Computed values

When an O atom (bonded to 2 In, 1 Ga and 1 Zn at 1.88 to 2.19 Å) in am-InGaZnO4 (quenched sample no. 2, free of defects) is calculated with LAK on r²SCAN geometries (remark: such values missed their lab check; a learned potential made the glass), the C_Q(¹⁷O) is 2.33 MHz.